Simulation summary

Compound, System, Theory, Remark, Bader atomic charge q(O) in the electronic ground state [e], q_Bader(O) with the core hole (hole charge included) [e]
(-111)-oriented monoclinic HfO2 after surface hydroxylation (2.3 × 10¹⁴ terminal and 2.3 × 10¹⁴ bridging OH groups/cm²), "surface O atom (bonded to 2 Hf, and to C of the adsorbate; 0.9 Å below the adsorbate-free surface's top heavy atom) beside intact adsorbed CH2, coverage 0.76 per nm²", r²SCAN on r²SCAN+rVV10 geometries, "at best metastable, as a reacted form is lower; a bond of the surface opens", -1.24, -0.75